DFT results

## K3Er2BiTe6 (C2/m)
r2SCAN+rVV10 shifted to the HSE06 gap results
remark: 4f levels left out
onset of direct absorption at 1 per μm: 2.98 eV
calculated onset above band gap: 0.26 eV
onset of direct absorption at 10 per μm: 2.99 eV
direct absorption at 589 nm: 0.00 per μm
efficiency of an ideal solar cell 0.5 μm thick by direct absorption: 4.3 %

## dipotassium imidodisulfate (C2/c)
r2SCAN shifted to the HSE06 gap results
onset of direct absorption at 1 per μm: 8.46 eV
calculated onset above band gap: 1.30 eV
onset of direct absorption at 10 per μm: 8.95 eV
direct absorption at 589 nm: 0.00 per μm
efficiency of an ideal solar cell 0.5 μm thick by direct absorption: 0.0 %

## K6H5Cl (C2/m)
r2SCAN shifted to the HSE06 gap results
onset of direct absorption at 1 per μm: 4.93 eV
calculated onset above band gap: 0.02 eV
onset of direct absorption at 10 per μm: 5.01 eV
direct absorption at 589 nm: 0.00 per μm
efficiency of an ideal solar cell 0.5 μm thick by direct absorption: 0.0 %

## hexagonal BiPO4 (P3121)
r2SCAN shifted to the HSE06 gap results
onset of direct absorption at 1 per μm: 5.90 eV
calculated onset above band gap: 0.12 eV
onset of direct absorption at 10 per μm: 6.06 eV
direct absorption at 589 nm: 0.00 per μm
efficiency of an ideal solar cell 0.5 μm thick by direct absorption: 0.0 %

## Sr2Ti3O8 (C2/m)
r2SCAN shifted to the HSE06 gap results
onset of direct absorption at 1 per μm: 4.71 eV
calculated onset above band gap: 0.22 eV
onset of direct absorption at 10 per μm: 4.84 eV
direct absorption at 589 nm: 0.00 per μm
efficiency of an ideal solar cell 0.5 μm thick by direct absorption: 0.0 %

## Li2MoO3(TeO3) (P21/c)
r2SCAN shifted to the HSE06 gap results
onset of direct absorption at 1 per μm: 4.41 eV
calculated onset above band gap: 0.15 eV
onset of direct absorption at 10 per μm: 4.60 eV
direct absorption at 589 nm: 0.00 per μm
efficiency of an ideal solar cell 0.5 μm thick by direct absorption: 0.0 %

## Ba4Ti3O10 (I4/mmm)
r2SCAN shifted to the HSE06 gap results
onset of direct absorption at 1 per μm: 3.54 eV
calculated onset above band gap: 0.32 eV
onset of direct absorption at 10 per μm: 3.98 eV
direct absorption at 589 nm: 0.00 per μm
efficiency of an ideal solar cell 0.5 μm thick by direct absorption: 1.2 %

## C7H13Cl2Mo2NO6 (P-1)
r2SCAN+rVV10 shifted to the HSE06 gap results
onset of direct absorption at 1 per μm: 3.38 eV
calculated onset above band gap: 0.05 eV
onset of direct absorption at 10 per μm: 3.87 eV
direct absorption at 589 nm: 0.00 per μm
efficiency of an ideal solar cell 0.5 μm thick by direct absorption: 1.7 %

## Rb5GdCr4O16 (P2/m)
r2SCAN shifted to the HSE06 gap results
onset of direct absorption at 1 per μm: 4.03 eV
calculated onset above band gap: 0.16 eV
onset of direct absorption at 10 per μm: 4.57 eV
direct absorption at 589 nm: 0.00 per μm
efficiency of an ideal solar cell 0.5 μm thick by direct absorption: 0.0 %

## C8H15AlN4O8P2 (P-1)
r2SCAN+rVV10 shifted to the HSE06 gap results
onset of direct absorption at 1 per μm: 5.85 eV
calculated onset above band gap: 0.08 eV
onset of direct absorption at 10 per μm: 5.99 eV
direct absorption at 589 nm: 0.00 per μm
efficiency of an ideal solar cell 0.5 μm thick by direct absorption: 0.0 %

## Ca2VO4 (Pbam)
r2SCAN+U shifted to the HSE06 gap results
onset of direct absorption at 1 per μm: 3.34 eV
calculated onset above band gap: 0.19 eV
onset of direct absorption at 10 per μm: 4.76 eV
direct absorption at 589 nm: 0.00 per μm
efficiency of an ideal solar cell 0.5 μm thick by direct absorption: 1.3 %

## RbBa2CrCl8 (P-1)
r2SCAN+U+rVV10 shifted to the HSE06 gap results
onset of direct absorption at 1 per μm: 3.52 eV
calculated onset above band gap: 0.06 eV
onset of direct absorption at 10 per μm: 4.51 eV
direct absorption at 589 nm: 0.00 per μm
efficiency of an ideal solar cell 0.5 μm thick by direct absorption: 0.9 %

## C16H12Cl2O3 (Cc)
r2SCAN+rVV10 shifted to the HSE06 gap results
onset of direct absorption at 1 per μm: 4.26 eV
calculated onset above band gap: 0.21 eV
onset of direct absorption at 10 per μm: 4.64 eV
direct absorption at 589 nm: 0.00 per μm
efficiency of an ideal solar cell 0.5 μm thick by direct absorption: 0.0 %

## orthorhombic lanthanum ferrite
r2SCAN+U shifted to the HSE06 gap results
onset of direct absorption at 1 per μm: 3.75 eV
calculated onset above band gap: 0.10 eV
onset of direct absorption at 10 per μm: 3.95 eV
direct absorption at 589 nm: 0.00 per μm
efficiency of an ideal solar cell 0.5 μm thick by direct absorption: 0.4 %

## KNaAgPS4 (I-4)
r2SCAN shifted to the HSE06 gap results
onset of direct absorption at 1 per μm: 3.68 eV
calculated onset above band gap: 0.47 eV
onset of direct absorption at 10 per μm: 4.39 eV
direct absorption at 589 nm: 0.00 per μm
efficiency of an ideal solar cell 0.5 μm thick by direct absorption: 1.0 %

## CaZn2Ti2O7 (Imm2)
r2SCAN shifted to the HSE06 gap results
onset of direct absorption at 1 per μm: 4.85 eV
calculated onset above band gap: 0.54 eV
onset of direct absorption at 10 per μm: 4.96 eV
direct absorption at 589 nm: 0.00 per μm
efficiency of an ideal solar cell 0.5 μm thick by direct absorption: 0.0 %

## Ba2CaF6 (Immm)
r2SCAN shifted to the HSE06 gap results
onset of direct absorption at 1 per μm: 8.93 eV
calculated onset above band gap: 0.27 eV
onset of direct absorption at 10 per μm: 9.57 eV
direct absorption at 589 nm: 0.00 per μm
efficiency of an ideal solar cell 0.5 μm thick by direct absorption: 0.0 %

## KSr2Cr2F11 (I4/mmm)
r2SCAN+U shifted to the HSE06 gap results
onset of direct absorption at 1 per μm: 6.87 eV
calculated onset above band gap: 0.91 eV
onset of direct absorption at 10 per μm: 6.90 eV
direct absorption at 589 nm: 0.00 per μm
efficiency of an ideal solar cell 0.5 μm thick by direct absorption: 0.0 %

## TlBiF6 (P-31c)
r2SCAN shifted to the HSE06 gap results
onset of direct absorption at 1 per μm: 4.16 eV
calculated onset above band gap: 0.22 eV
onset of direct absorption at 10 per μm: 4.38 eV
direct absorption at 589 nm: 0.00 per μm
efficiency of an ideal solar cell 0.5 μm thick by direct absorption: 0.0 %

## La2Hf2O5S2 (I4/mmm)
r2SCAN shifted to the HSE06 gap results
onset of direct absorption at 1 per μm: 3.99 eV
calculated onset above band gap: 0.70 eV
onset of direct absorption at 10 per μm: 4.88 eV
direct absorption at 589 nm: 0.00 per μm
efficiency of an ideal solar cell 0.5 μm thick by direct absorption: 0.2 %

## doubly ordered perovskite NaYNiWO6
r2SCAN+U shifted to the HSE06 gap results
onset of direct absorption at 1 per μm: 4.45 eV
calculated onset above band gap: 0.07 eV
onset of direct absorption at 10 per μm: 4.71 eV
direct absorption at 589 nm: 0.00 per μm
efficiency of an ideal solar cell 0.5 μm thick by direct absorption: 0.0 %

## FeSb2F12 (P-1)
r2SCAN+U+rVV10 shifted to the HSE06 gap results
onset of direct absorption at 1 per μm: 4.06 eV
calculated onset above band gap: 1.15 eV
onset of direct absorption at 10 per μm: 6.22 eV
direct absorption at 589 nm: 0.00 per μm
efficiency of an ideal solar cell 0.5 μm thick by direct absorption: 0.4 %

## C6H9N5Pd (P-1)
r2SCAN+rVV10 shifted to the HSE06 gap results
onset of direct absorption at 1 per μm: 5.22 eV
calculated onset above band gap: 0.57 eV
onset of direct absorption at 10 per μm: 5.63 eV
direct absorption at 589 nm: 0.00 per μm
efficiency of an ideal solar cell 0.5 μm thick by direct absorption: 0.0 %

## BaMnCl4 (I41/amd)
r2SCAN+U+rVV10 shifted to the HSE06 gap results
onset of direct absorption at 1 per μm: 5.88 eV
calculated onset above band gap: 0.05 eV
onset of direct absorption at 10 per μm: 6.80 eV
direct absorption at 589 nm: 0.00 per μm
efficiency of an ideal solar cell 0.5 μm thick by direct absorption: 0.0 %